Simulation summary

At the DFT (PBE) level, Cu2K2Cl3Br3 (Cm, #8) shows a density of electronic states g(E) within roughly 0.2 eV on either side of the Fermi level of 0.583 states/eV per atom. According to DFT (PBE), Ga2PBi (R3m, #160) has a density of electronic states g(E) within roughly 0.2 eV on either side of the Fermi level of 0.170 states/eV per atom and a mean Fermi speed of 4.452 10⁵ m/s. At the PBE+D3(BJ) level, TiPS3 (R-3, #148) (biaxially strained by -2% in the (0001) plane) shows a lattice strain Δd/d0 of the (0001) planes of 1.751 %. According to HSE06@PBE, ZrCl4 (P2/c, #13) has a computed energy band gap of 5.18 eV.